DFT results

Ti2Pt2Cu2InAl (P-4m2) by DFT-PBEsol -> bulk modulus K 170 GPa
Ca3GeF2 (Cmcm) by DFT-HSE06 -> bulk modulus K 45 GPa
RhNiAl2 (Cmmm) by DFT-r2SCAN -> bulk modulus K 193 GPa
Rb3K2AgBi2 (R-3m) by PET-OMAD-S+D3(BJ) (machine-learned potential) -> bulk modulus K 17 GPa
LaPtZn (P-6m2) by DFT-PBEsol -> bulk modulus K 92 GPa
MgScCu2Ag2 (Imm2) by PET-OMat-S (machine-learned potential) -> bulk modulus K 86 GPa
MnFeB2 (Imm2) by DFT-PBEsol -> bulk modulus K 291 GPa
IrNiCu4 (P4/mmm) by DFT-PBEsol -> bulk modulus K 206 GPa
Mo6RhCu (Pm-3) by DFT-PBEsol -> bulk modulus K 270 GPa
Hf2InGa (Amm2) by PET-OMat-S (machine-learned potential) -> bulk modulus K 104 GPa
InAsO4 (I-4) by DFT-PBEsol -> bulk modulus K 15 GPa
Zn2TeSe (Cm) by DFT-HSE06 -> bulk modulus K 36 GPa